DFT results

Crystal & Symmetry & System & Theory & Remark & Result \\
\hline
Hg1 P2 & Pna21 & - & DFT-r2SCAN & doubtful & effective mass of electrons 0.24 m₀ \\
Au1 Co1 O1 Sr2 & P4/mmm & - & DFT-r2SCAN & without LO-TO splitting & top zone-centre optical mode 650 1/cm \\
Hg1 Mg1 S2 & R-3m & - & DFT-r2SCAN & - & calculated minimum direct band gap 2.402 eV \\
Ga1 Nb1 Pt1 & F-43m & under uniaxial strain of +2% in the [001] direction & DFT (LDA) & - & volume per atom 17.6 Å³ per atom \\